Calculated properties

PBE gives T2 phase W₅SiB₂ a crystal density of 15.71 g/cm³, an energy relative to competing phases of -8 meV/atom, an energy of cohesion of 7.65 eV per atom and a DOS at the Fermi level of 0.53 per eV per atom.
r²SCAN predicts that BiKO₂ [C2/c] has a crystal density of 6.08 g/cm³, an energy relative to competing phases of -51 meV/atom and an energy of cohesion of 3.70 eV per atom.
r²SCAN gives Zn₂Sr [I4₁/amd] a crystal density of 4.77 g/cm³, an energy relative to competing phases of -8 meV/atom, an energy of cohesion of 1.82 eV per atom and a DOS at the Fermi level of 0.75 per eV per atom.
r²SCAN+U gives Hg2NiWO6 [R3] a crystal density of 8.54 g/cm³ and an energy relative to competing phases of 227 meV/atom.
r²SCAN predicts that Sc4NiSb4 [Immm] has a crystal density of 5.72 g/cm³, an energy relative to competing phases of 48 meV/atom, an energy of cohesion of 4.47 eV per atom and a DOS at the Fermi level of 0.14 per eV per atom.
r²SCAN gives BeSrAsF [P4/nmm] a crystal density of 4.56 g/cm³ and an energy of cohesion of 4.43 eV per atom.
r²SCAN+rVV10 predicts that Zr₂Sc₃Na₃Se₁₀ [C2/m] has a crystal density of 4.37 g/cm³, an energy relative to competing phases of 26 meV/atom and an energy of cohesion of 4.79 eV per atom.
r²SCAN predicts that Cr₅KTe₆Se₂ [C2/m] has a crystal density of 5.55 g/cm³, an energy relative to competing phases of -10 meV/atom and an energy of cohesion of 3.32 eV per atom.
r²SCAN+U predicts that MnSr₄O₅ [C2/m] has a crystal density of 4.76 g/cm³ and an energy relative to competing phases of 59 meV/atom.
r²SCAN gives Li2Mn3Cl2F8 [Cm] a crystal density of 3.10 g/cm³, an energy relative to competing phases of 60 meV/atom and an energy of cohesion of 4.15 eV per atom.
PBE gives defect chalcopyrite Ga₂MgSe₄ a crystal density of 4.30 g/cm³, an energy relative to competing phases of -14 meV/atom and an energy of cohesion of 3.26 eV per atom.
r²SCAN+U predicts that Ca3Fe2O5 [Imm2] has a crystal density of 4.04 g/cm³.